Calculated properties

According to WC, Pb2ZrHfO6 (R3m) (+0.8% uniaxial strain along [0001]) has an effective mass of electrons of 0.35 m0.
At the DFT (PBE) level, Y₂Se₂HI (Pmm2) (remark: doubtful: the gap is so narrow that the bands may be inverted) shows an effective mass of electrons of 0.34 m0.